Crystal	System	Functional	Remark	Result
a free-standing (001) film of 6 cation layers cut from polar orthorhombic (Pca21) HfO2	polar axis c, at -3% biaxial strain, with 1 × (OH⁻ added on the positive face and H⁺ added on the negative face) per 25 Å² cell	one-shot HSE06 on r2SCAN+rVV10 orbitals and geometries	not checked against measurements	surface energy (mean of both faces, relative to the equally strained crystal and free H2O at 0 K) 1.28 J m⁻²; energy relative to the bulk monoclinic (P21/c) phase without strain and free H2O at 0 K 503.9 meV per cation; bulk energy difference ΔE (equally strained parent crystal minus unstrained monoclinic P21/c) 175.8 meV per cation
a free-standing (-111) film of 3 cation layers cut from monoclinic (P21/c) Hf0.5Zr0.5O2	Hf and Zr in alternate planes, with 4 × (O replaced by 2 F) on each face per 44 Å² cell	PBEsol on r2SCAN+rVV10 geometries	not checked against measurements	surface energy (mean of both faces, relative to the crystal and free HF and H2O at 0 K) -0.98 J m⁻²; E − E_ref (ref.: bulk monoclinic P21/c with isolated HF and H₂O at 0 K) -446.7 meV per cation; ΔE_rxn per O exchanged for 2 F (clean-slab reference, HF consumed, H₂O formed, negative if favored) -1.445 eV; absolute electrostatic potential energy difference between the vacuum regions on either side of the slab 0.02 eV